Computed values

Q: What does DFT (r2SCAN) give for Sc2VPd9 (P4/mmm)?
A: The maximum magnetic moment on an individual atom is 1.61 Bohr magnetons, the saturation magnetic polarisation J_s is 0.00 T, the abs(P(E_F)) is 0.00 % and the energy change from FM to the most stable non-FM ordering is -64 meV per magnetic atom.

Task: estimate the r2SCAN+rVV10 result for Cs1 Mg1 Tl11 (C2/m).
Answer: particle elongation (Gibbs–Wulff construction) 1.03, flatness of the crystal's equilibrium form 1.068, proportion of the equilibrium particle surface occupied by the dominant facet type 14 %, weighted surface energy of the Wulff shape 0.47 J/m^2, 5 nm particle formation energy 0.074 eV atom⁻¹ and sphericity (Wulff construction) 0.96

Q: What does r2SCANh give for Ag8Hf3Sn(PO4)8 (P-1)?
A: The theoretical E_g (with SOC) is 4.03 eV, the mass density is 5.20 g/cm^3 and the E_hull (compound itself excluded from the hull) is 42 meV/atom.

Q: What does DFT (r2SCAN) give for AgSbS (Pnma)?
A: The mass density is 5.34 g/cm^3, the E_hull (compound itself excluded from the hull) is 39 meV/atom and the E_coh per atom is 2.93 eV atom⁻¹.

Task: estimate the the RPA on formation and cohesion (on r2SCAN's orbitals) result for Ge4 Ir1 (P3₁21).
Answer: formation energy in the random phase approximation -0.11 eV atom⁻¹ and cohesive energy in the random-phase approximation 4.65 eV atom⁻¹

Task: estimate the the study of doping limits (r2SCAN, against HSE06's band edges) result for strontium orthostannate (Pbam).
Answer: E_F − E_V at the p-type doping limit 1.05 eV and n-type pinning energy below the CBM 0.14 eV

Q: What does derived from HSE06, and from the study of self-trapping (r2SCAN, with the carrier's self-interaction removed), with any spin-orbit correction give for Ca1 O6 Te1 Ti1 (P312)?
A: The theoretical E_g (incl. any SOC shift) − small electron polaron level depth is 3.20 eV.

Task: estimate the DFT (r2SCAN) result for O at an interstitial site in N1 Ti4 Zr1 (C2/c).
Answer: binding energy E_b of one inserted O atom 5.87 eV, relaxation volume Ω_rel of an interstitial oxygen atom 1.2 Å3 and O-induced change in net cell magnetic moment (one atom added) 0.00 Bohr magnetons